Calculated properties

Compound & Symmetry & Method & Result \\
\hline
Ta2Nb4In3C3 & C2/c, no. 15 & r²SCAN & electronic density of states N(E_F) with SO coupling 0.42 per eV per atom \\
Y6Fe2Sn & Immm, no. 71 & r²SCAN & electronic density of states N(E_F) with SO coupling 0.76 per eV per atom \\
Cr3Te2S2 & C2/m, no. 12 & r²SCAN & electronic density of states N(E_F) with SO coupling 0.31 per eV per atom \\
Co4Ni15Pt & P4/mmm, no. 123 & r²SCAN & electronic density of states N(E_F) with SO coupling 1.05 per eV per atom; cohesive energy with SOC 4.61 eV per atom \\
Sc2FeAuC & P4/mmm & r²SCAN & electronic density of states N(E_F) with SO coupling 0.33 per eV per atom \\
ScTi2Sb & Cmcm, no. 63 & r²SCAN & electronic density of states N(E_F) with SO coupling 0.86 per eV per atom \\
Ba3Sn2Sb4 & C2/m & r2SCAN+rVV10 & electronic density of states N(E_F) with SO coupling 0.21 per eV per atom \\
Yb2NiRuO6 & C2/m & r2SCAN+U & electronic density of states N(E_F) with SO coupling 0.95 per eV per atom \\
HfZr5N4 & C2/m, no. 12 & r²SCAN & electronic density of states N(E_F) with SO coupling 0.48 per eV per atom; cohesive energy with SOC 6.87 eV per atom \\
Sc4SnC2Te & P-6m2, no. 187 & r²SCAN & electronic density of states N(E_F) with SO coupling 0.43 per eV per atom \\
Co21B6Sb2 & Fm-3m, no. 225 & r²SCAN & electronic density of states N(E_F) with SO coupling 0.88 per eV per atom \\
Ca2HfPt4Ge3 & P-4m2, no. 115 & r²SCAN & electronic density of states N(E_F) with SO coupling 0.54 per eV per atom \\
IrCuZn4 & Cmcm & r²SCAN & electronic density of states N(E_F) with SO coupling 0.22 per eV per atom; cohesive energy with SOC 2.87 eV per atom \\
Pd3InBi2 & Cmcm, no. 63 & r²SCAN & electronic density of states N(E_F) with SO coupling 0.45 per eV per atom \\
BaSrAgAu & Amm2, no. 38 & r²SCAN & electronic density of states N(E_F) with SO coupling 0.65 per eV per atom \\
Ca2IrZn6 & P-3m1, no. 164 & r²SCAN & electronic density of states N(E_F) with SO coupling 0.34 per eV per atom; cohesive energy with SOC 2.48 eV per atom \\
AgAuZnAl & F-43m, no. 216 & r²SCAN & electronic density of states N(E_F) with SO coupling 0.18 per eV per atom \\
Ni2SnTe3 & P-3m1, no. 164 & r2SCAN+rVV10 & electronic density of states N(E_F) with SO coupling 0.60 per eV per atom \\
Ta2Nb6V & P-1, no. 2 & r²SCAN & electronic density of states N(E_F) with SO coupling 1.27 per eV per atom; cohesive energy with SOC 6.40 eV per atom \\
Nb3W4Mo4 & C2/m & r²SCAN & electronic density of states N(E_F) with SO coupling 0.44 per eV per atom \\
HfNb4Mo5 & P4/mmm, no. 123 & r²SCAN & electronic density of states N(E_F) with SO coupling 0.78 per eV per atom \\
Na2Mn2USe6 & C2/m, no. 12 & r2SCAN+rVV10 & electronic density of states N(E_F) with SO coupling 0.18 per eV per atom \\
Sr2MgPt3Al4 & P-4m2 & r²SCAN & electronic density of states N(E_F) with SO coupling 0.56 per eV per atom \\
Sc3Pt4Si4 & Immm, no. 71 & r²SCAN & electronic density of states N(E_F) with SO coupling 0.32 per eV per atom; cohesive energy with SOC 5.79 eV per atom \\